{"compound": "monoclinic Au2Ca3Zn9", "space_group": "C2/m, No. 12", "system": "neutral Au_Ca (next to 2 Au and 14 Zn), 28-atom simulation cell", "method": "r²SCAN+SOC", "D(E) averaged from about 0.4 eV below to about 0.4 eV above EF [states/eV per atom]": 0.352}